Simulation summary

| compound | case | method | remark | log10 of the elementary-step rate per free surface site in s⁻¹ from the gas at p = 1 Torr and T = 25 °C | log10 of the elementary-step rate per free surface site in s⁻¹ from the gas at p = 1 Torr and T = 250 °C | log10 of the elementary-step rate per free surface site in s⁻¹ from the gas at p = 1 Torr and T = 600 °C | decadic logarithm of the barrier-crossing rate constant in s⁻¹ from the adsorbed state at 25 °C | decadic logarithm of the barrier-crossing rate constant in s⁻¹ from the adsorbed state at 250 °C | decadic logarithm of the barrier-crossing rate constant in s⁻¹ from the adsorbed state at 600 °C |
|---|---|---|---|---|---|---|---|---|---|
| Cl-Si(100) surface (2×1, 1 Cl on each dimer atom) | etch step (*Si)2(*SiCl)SiCl + H2O(g) → (*Si)2(*SiCl)Si(OH) + HCl(g) (H2O replacing Cl), 1.18 nm² cell | transition-state theory on rev-vdW-DF2//r2SCAN+rVV10 | r2SCAN+rVV10 missed its lab check on barriers | -5.7 | -2.5 | -0.7 | -0.4 | 4.9 | 7.6 |